Computed values

Q: What does GGA-PBEsol give for Hg$_2$MgTe$_6$Zn$_3$ [Pmm2, no. 25]?
A: The formation energy is -0.4 eV/atom.

Q: What does HSE give for C$_3$GeSi$_6$ [R3m, no. 160] (remark: doubtful: it includes the strain energy of another functional's geometry)?
A: The formation energy is 0.3 eV/atom.

Task: estimate the GGA-PBEsol result for GeMn$_4$V$_3$ [R$\bar{3}$m, no. 166].
Answer: formation energy -0.4 eV/atom

Q: What does AM05 give for Ca2AgCuAs2 [P-6m2] (remark: doubtful: it includes the strain energy of another functional's geometry)?
A: The formation energy is -0.7 eV/atom.

Q: What does BEEF-vdW give for GePd$_3$ [Pmmn, no. 59] (remark: doubtful: it includes the strain energy of another functional's geometry)?
A: The formation energy is -0.3 eV/atom.

Q: What does SOGGA give for Bi$_2$Pb$_2$S$_5$ [P$\bar{3}$m1, no. 164] (P-3m1 order with 0% unlike pairs) (remark: doubtful: it includes the strain energy of another functional's geometry)?
A: The formation energy is -0.3 eV/atom.

Q: What does HSE give for GaHf$_4$InN$_2$ [P$\bar{6}$m2, no. 187] (remark: doubtful: it includes the strain energy of another functional's geometry)?
A: The formation energy is -1.2 eV/atom.

Task: estimate the HSE result for AsCs$_2$PSr$_2$ [P4mm, no. 99].
Answer: formation energy -0.8 eV/atom

Q: What does SevenNet-0 (machine-learned potential) give for Ru5Ni [Cmmm]?
A: The formation energy is 0.1 eV/atom.

Task: estimate the optB88-vdW result for BaBiSr [I4/mmm, no. 139] (remark: doubtful: it includes the strain energy of another functional's geometry).
Answer: formation energy -0.8 eV/atom

Task: estimate the mBEEF result for FeGa$_3$Ir$_4$La$_2$ [P$\bar{4}$m2, no. 115] (remark: not the ground state; doubtful: it includes the strain energy of another functional's geometry).
Answer: formation energy -0.7 eV/atom

Q: What does r²SCAN give for LaAg6Si2 [P4/mmm]?
A: The formation energy is -0.2 eV/atom.